Computed values

Crystal  Space group  Case  Functional  Result
Zr2NiAu  P4mm  -  r2SCAN  resistivity–mean free path product in the basal plane 12.68 10⁻¹⁶ Ω m²; out-of-plane (c-axis) ρλ product 15.34 10⁻¹⁶ Ω m²
RuPt$_2$CuAl$_2$ intermetallic  No. 115  -  PBEsol  resistivity–mean free path product in the basal plane 16.54 10⁻¹⁶ Ω m²; out-of-plane (c-axis) ρλ product 36.54 10⁻¹⁶ Ω m²; Poisson's ratio (Voigt–Reuss–Hill average) 0.428; aggregate compressional wave velocity V$_P$ 4.404 km/s; S-wave velocity of the polycrystalline material 1.559 km/s; Debye temperature from elastic constants 207.4 K
columbium  -  +1.5% [001] uniaxial strain, lateral dimensions fixed  PBEsol  resistivity–mean free path product in the basal plane 3.856 10⁻¹⁶ Ω m²; out-of-plane (c-axis) ρλ product 3.925 10⁻¹⁶ Ω m²; strain energy per atom 3.367 meV/atom; σ (uniaxial, tension positive) 3.816 GPa
LaCuZn2  R3m  on the lattice of LaPtZn2  r2SCAN  resistivity–mean free path product in the basal plane 13.42 10⁻¹⁶ Ω m²; out-of-plane (c-axis) ρλ product 22.18 10⁻¹⁶ Ω m²
magnesium platinum silicide (MgPt$_2$Si)  No. 139  in the MgPt$_2$Ga lattice  r2SCAN  resistivity–mean free path product in the basal plane 11.67 10⁻¹⁶ Ω m²; out-of-plane (c-axis) ρλ product 6.220 10⁻¹⁶ Ω m²
YCuP  P-6m2  -  optPBE-vdW  resistivity–mean free path product in the basal plane 15.39 10⁻¹⁶ Ω m²; out-of-plane (c-axis) ρλ product 14.65 10⁻¹⁶ Ω m²
LaAuSi  P63/mmc  -  PBEsol  resistivity–mean free path product in the basal plane 28.13 10⁻¹⁶ Ω m²; out-of-plane (c-axis) ρλ product 78.80 10⁻¹⁶ Ω m²; Poisson's ratio (Voigt–Reuss–Hill average) 0.300; aggregate compressional wave velocity V$_P$ 4.193 km/s; S-wave velocity of the polycrystalline material 2.240 km/s; Debye temperature from elastic constants 263.4 K
SrAu$_2$Al$_3$ intermetallic  No. 191  -  PBEsol  resistivity–mean free path product in the basal plane 13.12 10⁻¹⁶ Ω m²; out-of-plane (c-axis) ρλ product 13.49 10⁻¹⁶ Ω m²; Poisson's ratio (Voigt–Reuss–Hill average) 0.277; aggregate compressional wave velocity V$_P$ 4.368 km/s; S-wave velocity of the polycrystalline material 2.425 km/s; Debye temperature from elastic constants 298.2 K
Ti$_4$CuZn intermetallic  No. 123  -  PBEsol  resistivity–mean free path product in the basal plane 13.62 10⁻¹⁶ Ω m²; out-of-plane (c-axis) ρλ product 26.76 10⁻¹⁶ Ω m²; Poisson's ratio (Voigt–Reuss–Hill average) 0.331; aggregate compressional wave velocity V$_P$ 5.785 km/s; S-wave velocity of the polycrystalline material 2.907 km/s; Debye temperature from elastic constants 391.4 K
lanthanum magnesium platinum germanide (LaMgPtGe$_2$)  No. 119  -  PBEsol  resistivity–mean free path product in the basal plane 22.42 10⁻¹⁶ Ω m²; out-of-plane (c-axis) ρλ product 26.27 10⁻¹⁶ Ω m²; Poisson's ratio (Voigt–Reuss–Hill average) 0.261; aggregate compressional wave velocity V$_P$ 4.575 km/s; S-wave velocity of the polycrystalline material 2.600 km/s; Debye temperature from elastic constants 319.3 K
LaIr$_3$Ni$_2$ intermetallic  No. 191  -  PBEsol  resistivity–mean free path product in the basal plane 8.930 10⁻¹⁶ Ω m²; out-of-plane (c-axis) ρλ product 10.87 10⁻¹⁶ Ω m²; Poisson's ratio (Voigt–Reuss–Hill average) 0.314; aggregate compressional wave velocity V$_P$ 4.890 km/s; S-wave velocity of the polycrystalline material 2.545 km/s; Debye temperature from elastic constants 337.1 K
tantalum vanadium carbide (TaV$_2$C$_2$)  No. 166  -  PBEsol  resistivity–mean free path product in the basal plane 10.44 10⁻¹⁶ Ω m²; out-of-plane (c-axis) ρλ product 9.916 10⁻¹⁶ Ω m²; Poisson's ratio (Voigt–Reuss–Hill average) 0.267; aggregate compressional wave velocity V$_P$ 6.871 km/s; S-wave velocity of the polycrystalline material 3.876 km/s; Debye temperature from elastic constants 579.3 K